Calculations on a (001)-oriented surface of VFe2B4 (Immm, #71) (top layer Fe, then B) with r²SCAN yield a surface relaxation Δz of the outer Fe atoms (relative to the slab center, outward positive) of -0.07 Å.
With r²SCAN, we obtain for an isolated Cu solute atom in Zr6RhTe2 (P-62m, #189) (remark: it replaces Rh) a solution energy referenced to the solute chemical potential at saturation of -0.02 eV and a volume change of the host lattice of -1.9 Å³ per solute atom.